Computed values

When RbIn2SnBr5 (Cmc21) is calculated with r2SCAN+rVV10, the 4p orbital population per Rb atom (occupied states) is 6.0, the occupied Rb 4p band center relative to the valence band maximum is -10.85 eV, the 5s orbital population per In atom (occupied states) is 1.9, the occupied In 5s band center relative to the valence band maximum is -2.54 eV, the 5p orbital population per In atom (occupied states) is 0.9 and the 5s orbital population per Sn atom (occupied states) is 2.0.
When Sc5CO5 (C2/m) is calculated with DFT-r2SCAN, the ħω_p (intraband, unscreened) is 3.34 eV, the unscreened plasma energy (minimum over polarisation directions) is 2.78 eV, the lowest plasmon energy is 1.62 eV, the width of the transparent region above the plasmon frequency is 0.81 eV, the total solar absorptance of an opaque surface is 66 % and the daylight transmittance of a 10 nm film is 87 %.
We ran DFT-r2SCAN on InCr4S8 (F-43m) and found that its mean atoms-in-molecules (AIM) charge on In is 1.37 e, its mean atoms-in-molecules (AIM) charge on Cr is 1.41 e and its mean atoms-in-molecules (AIM) charge on S is -0.88 e.
When Zr2Pt9Ga (P4/mmm) is calculated with DFT-r2SCAN, the ħω_p (intraband, unscreened) is 2.75 eV, the unscreened plasma energy (minimum over polarisation directions) is 2.51 eV, the lowest plasmon energy is 13.20 eV, the total solar absorptance of an opaque surface is 43 %, the daylight transmittance of a 10 nm film is 12 % and the bandwidth of hyperbolic dispersion is 0.00 eV.